DFT results

The etch step (*N)2(*NH)SiF + HF(g) + HF(g) → (*N)(*NH)SiF2 + *NH + HF(g) (HF breaking the Si-N back bond (to *N), with a second HF as the proton's relay) on a-Si3N4 slab carrying 4.3 F and 4.3 NH per nm² of surface (at the Si that starts bonded to F at 1.59, N at 1.69, N at 1.80 and N at 1.84 Å, whose 1.80 Å bond breaks, 1.16 nm² cell) was studied in r2SCAN+rVV10 (remark: this method missed its lab check on barriers; its edge-sharing tetrahedra may be unusually reactive; one patch of a glass that a learned potential made; one site of one small amorphous model; the surface is metastable, as it has a lower form), where its ΔE‡ relative to the adsorbed reactants equals 1.26 eV, its ETS (relative to separated reactants) equals 0.07 eV and its reverse barrier height measured from the adsorbed product state equals 1.02 eV.
The etch step (*Ge)GeH2Cl → *GeCl + GeH2(g) (GeH2 leaving) on H-terminated Ge(111) (one H per surface Ge atom) (1.25 nm² cell) was studied in r2SCAN+rVV10 (remark: this method missed its lab check on barriers; the products lie above the transition state; the saddle covers only part of the step), where its ΔE‡ equals 1.65 eV and its overall activation barrier including desorption (largest uphill energy difference from any state to a later one) equals 2.29 eV.
Within r2SCAN+rVV10, the reaction O-Co(iPr-amd)* + NH3 → O-Co(NH2)* + HiPr-amd (co-reactant's ligand exchange; following O-H* + Co(iPr-amd)2 → O-Co(iPr-amd)* + HiPr-amd; the grafted Co is bonded to one O and one OH of the surface; iPr-amd = N,N'-diisopropylacetamidinato) on α-cristobalite SiO2(101) with 4.9 single silanols per nm² (1.63 nm² cell) (remark: this method missed its lab check on barriers; a barrierless path may exist; the reference surface isn't in its lowest form; the reference surface relaxed to a lower form) is found to have a forward reaction barrier from the adsorbed state of 0.70 eV, a TS energy vs. separated reactants of -0.31 eV, an activation energy of the reverse reaction starting from the adsorbed products of 0.25 eV and an overall barrier height, largest energy difference between any state and a later, higher one, counting desorption of 2.13 eV.
Within HSE06-D3(BJ)//r2SCAN+rVV10 with a ωB97M-V cluster correction, the etch step (*Ge)(*Si)Si(OH)2 + H2O(g) + H2O(g) → (*Ge)Si(OH)3 + *SiH + H2O(g) (H2O breaking the Si-Si back bond, with a second H2O as the proton's relay; once the site has reacted with 1 H2O) on Si0.5Ge0.5(100)-(2×1):H (one H per dimer atom) (at the Si that starts bonded to O at 1.64, O at 1.65, Si at 2.36 and Ge at 2.41 Å, whose 2.36 Å bond breaks, 1.22 nm² cell) (remark: r2SCAN+rVV10 missed its lab check on barriers; a lower path may exist; one random arrangement of the alloy; other bonds change too; the relay never takes the proton) is found to have a ΔE‡ relative to the adsorbed reactants of 1.46 eV, an ETS (relative to separated reactants) of 0.50 eV, a reverse barrier height measured from the adsorbed product state of 2.86 eV and an overall activation barrier including desorption (largest uphill energy difference from any state to a later one) of 1.53 eV.
The reaction GeCl4(g) → GeCl3* + Cl* (dissociative adsorption) at neighbouring atoms of two dimers in one row (bare Si and bare Si) on otherwise H-covered Si(001)-2×1 (2.36 nm² cell) was studied in r2SCAN+rVV10 (remark: this method missed its lab check on barriers; a lower path may exist), where its forward reaction barrier from the adsorbed state equals 0.17 eV, its TS energy vs. separated reactants equals -0.20 eV, its Ea,rev equals 3.09 eV and its ΔE‡_overall, largest rise from any state to a subsequent one equals 0.17 eV.
Within rev-vdW-DF2//r2SCAN+rVV10, the reaction N-AlCl2* + NH2 → N-AlCl(NH2)* + Cl (ligand's substitution by a radical; following N-H* + AlCl3 → N-AlCl2* + HCl; the grafted Al is bonded to one N and two NH2 of the surface) on AlN(10-10), with one NH2 on each top Al and one H on each top N (0.93 nm² cell) (remark: not checked against measurements; a barrierless path may exist) is found to have a barrier height ΔE‡ referenced to the adsorbed reactant state of 0.38 eV, an energy of the transition state with respect to the infinitely separated reactants of 0.11 eV, an Ea,rev (from adsorbed products) of 0.91 eV and a largest energy rise from any state to any later state along the reaction coordinate, including product desorption of 1.50 eV.